Calculated properties

When tetragonal iron digermanide (space group P4/mmm, no. 123) (magnetic moments reversed on every other (001) plane) is calculated with r2SCAN meta-GGA, the volume is 15 Å³/atom.